Relaxed structures from a DFT study of a 4-layer stack of GaS in AbbA BccB CbbC AccA stacking; sites lettered from the bottom, anions in capitals

They can include metastable forms, forms that only their symmetry keeps from distorting, and reference structures, such as a clean host or a free molecule. Many lattices were held, and may come from another functional.

A free-standing sheet (8 Ga and 8 S atoms), relaxed in r2SCAN+rVV10:
16
Lattice="3.0972 -1.7882 0 3.0972 1.7882 0 0 0 42" pbc="T T F"
S 0 0 7.036
Ga 2.065 0 8.113
Ga 2.065 0 10.55
S 0 0 11.626
S 2.065 0 14.811
Ga 4.13 0 15.886
Ga 4.13 0 18.323
S 2.065 0 19.399
S 4.13 0 22.601
Ga 2.065 0 23.677
Ga 2.065 0 26.114
S 4.13 0 27.189
S 0 0 30.374
Ga 4.13 0 31.45
Ga 4.13 0 33.887
S 0 0 34.964

A free-standing sheet (8 Ga and 8 S atoms), relaxed in rev-vdW-DF2:
16
Lattice="3.1181 -1.8002 0 3.1181 1.8002 0 0 0 43" pbc="T T F"
S 0 0 7.546
Ga 2.079 0 8.639
Ga 2.079 0 11.092
S 0 0 12.185
S 2.079 0 15.295
Ga 4.157 0 16.388
Ga 4.157 0 18.841
S 2.079 0 19.933
S 4.157 0 23.067
Ga 2.079 0 24.159
Ga 2.079 0 26.612
S 4.157 0 27.705
S 0 0 30.815
Ga 4.157 0 31.908
Ga 4.157 0 34.361
S 0 0 35.454

A free-standing sheet (8 Ga and 8 S atoms), relaxed in optB86b-vdW:
16
Lattice="3.1107 -1.796 0 3.1107 1.796 0 0 0 43" pbc="T T F"
S 0 0 7.526
Ga 2.074 0 8.622
Ga 2.074 0 11.071
S 0 0 12.167
S 2.074 0 15.29
Ga 4.148 0 16.385
Ga 4.148 0 18.835
S 2.074 0 19.93
S 4.148 0 23.07
Ga 2.074 0 24.165
Ga 2.074 0 26.615
S 4.148 0 27.71
S 0 0 30.833
Ga 4.148 0 31.929
Ga 4.148 0 34.378
S 0 0 35.474

A free-standing sheet (8 Ga and 8 S atoms), relaxed in LDA:
16
Lattice="3.059 -1.7661 0 3.059 1.7661 0 0 0 42" pbc="T T F"
S 0 0 7.302
Ga 2.039 0 8.384
Ga 2.039 0 10.794
S 0 0 11.878
S 2.039 0 14.893
Ga 4.079 0 15.976
Ga 4.079 0 18.387
S 2.039 0 19.471
S 4.079 0 22.529
Ga 2.039 0 23.613
Ga 2.039 0 26.024
S 4.079 0 27.107
S 0 0 30.122
Ga 4.079 0 31.206
Ga 4.079 0 33.616
S 0 0 34.698
